DFT (r2SCAN) gives MoMn5Co6 (space group Immm) an enthalpy of formation of -0.13 eV atom⁻¹.
DFT (r2SCAN) gives Re₄LaGeSi (space group No. 38) an imaginary part of the interband dielectric function at 0.5 eV of 24, an imaginary part of the interband dielectric function at 0.75 eV of 23, an imaginary part of the interband dielectric function at 1 eV of 22, an imaginary part of the interband dielectric function at 1.25 eV of 15, an imaginary part of the interband dielectric function at 1.5 eV of 13 and an imaginary part of the interband dielectric function at 2 eV of 13.
DFT (r2SCAN) gives InCuSc (space group No. 187) a DOS at E_F of 0.61 per eV per atom.
DFT (r2SCAN) gives kappa-aluminum oxide a number of 3p electrons per aluminum atom in filled states of 0.7, an occupied Al 3p band center relative to the valence band maximum of -4.03 eV, a number of 2p electrons per oxygen atom in filled states of 5.2 and an occupied O 2p band center relative to the valence band maximum of -2.91 eV.